Within BLYP, Cu2AlInF8 [#71] is found to have a maximum spin magnetic moment on a single atom of 0.083 μ_B.